Computed values

Crystal, Symmetry, Functional, Result
cubic ordered In0.25Al0.75Sb, P-43m, r²SCAN, density ρ 4.61 g/cm³; ΔE vs. competing phases 7 meV per atom; crystal binding energy relative to isolated atoms 3.17 eV per atom
orthorhombic Au2PdHf, Pmmn, r²SCAN, density ρ 16.36 g/cm³; ΔE vs. competing phases -14 meV per atom; crystal binding energy relative to isolated atoms 4.98 eV per atom; total density of states (TDOS) at EF 0.39 per eV per atom
hexagonal LaBr2F, P6_3/mmc, r²SCAN, density ρ 4.69 g/cm³; ΔE vs. competing phases -6 meV per atom; crystal binding energy relative to isolated atoms 4.92 eV per atom
cubic GaCa4Li, F-43m, r²SCAN, density ρ 1.93 g/cm³; ΔE vs. competing phases 27 meV per atom; crystal binding energy relative to isolated atoms 2.33 eV per atom; total density of states (TDOS) at EF 0.71 per eV per atom
trigonal Bi2CuNi, P-3m1, r²SCAN, density ρ 11.05 g/cm³; ΔE vs. competing phases 59 meV per atom; crystal binding energy relative to isolated atoms 3.22 eV per atom; total density of states (TDOS) at EF 0.39 per eV per atom
cubic GaTaRh2, Fm-3m, r²SCAN, density ρ 12.73 g/cm³; ΔE vs. competing phases 125 meV per atom; crystal binding energy relative to isolated atoms 5.98 eV per atom; total density of states (TDOS) at EF 0.92 per eV per atom
orthorhombic AuCu2, Cmcm, r²SCAN, density ρ 13.22 g/cm³; ΔE vs. competing phases 5 meV per atom; crystal binding energy relative to isolated atoms 3.78 eV per atom; total density of states (TDOS) at EF 0.29 per eV per atom
orthorhombic InZr3N, Cmcm, r²SCAN, density ρ 7.21 g/cm³; ΔE vs. competing phases -52 meV per atom; crystal binding energy relative to isolated atoms 5.91 eV per atom; total density of states (TDOS) at EF 0.48 per eV per atom
tetragonal Pt3Co2, I4/mmm, r²SCAN, density ρ 16.98 g/cm³; ΔE vs. competing phases 3 meV per atom; crystal binding energy relative to isolated atoms 5.44 eV per atom; total density of states (TDOS) at EF 0.68 per eV per atom
tetragonal SnCuPt2, I4/mmm, LDA, density ρ 15.92 g/cm³; ΔE vs. competing phases 35 meV per atom; total density of states (TDOS) at EF 0.26 per eV per atom
orthorhombic Bi4Ba3, Fdd2, r²SCAN+rVV10, density ρ 7.13 g/cm³; ΔE vs. competing phases 21 meV per atom; crystal binding energy relative to isolated atoms 3.38 eV per atom
monoclinic NbCrCaSrO6, Pc, r²SCAN+U, density ρ 5.15 g/cm³; ΔE vs. competing phases 13 meV per atom